DFT results

formula, symmetry, theory, remark, result
Cs3ClBr2, P-3m1, DFT-HSE06, -, calculated lowest direct bandgap 5.535 eV; Hill-averaged shear modulus G_H 5.63 GPa; Hill-averaged Young's modulus 14.52 GPa; stiffness matrix element C11 18.57 GPa; stiffness matrix element C12 6.78 GPa; stiffness matrix element C13 9.16 GPa
Sc3Al2N5, I-4m2, PET-MAD-S 1.6 (machine-learned potential), without LO-TO splitting, maximum zone-center phonon frequency (no LO-TO splitting) 755 cm⁻¹